Computed values

At the PW91 level, the (100) surface of KAuCl4 (I4/mcm) (3.5 Å film) shows an ionization potential of 6.8 eV. At the GGA-PBE level, the (010) surface of Ge2N2O (Cmc2_1) (thickness t = 11.7 Å) shows an ionization potential of 6.6 eV. At the r²SCAN level, the (100) surface of scrutinyite (PbO2) (thickness t = 7.6 Å) shows an ionization potential of 8.0 eV. According to r²SCAN, the (11-20) surface of SrAlSnH (P3m1) (8.9 Å film) has an ionization potential of 4.0 eV. According to optB86b-vdW, a sheet of HgPbTe2 (R3m) (3 ML) (remark: doubtful) has an ionization potential of 5.1 eV. According to PW91, the (001) surface of diamond cubic Si (Fd-3m) (5.4 Å film, hydrogen-capped) has an ionization potential of 5.4 eV. According to GGA-PBE, the (11-20) surface of PbMgSSe (R3m) (thickness t = 8.1 Å) has an ionization potential of 5.2 eV. According to RPBE, the (11-20) surface of Ga2O3 (R-3) (thickness t = 10.2 Å) has an ionization potential of 7.4 eV.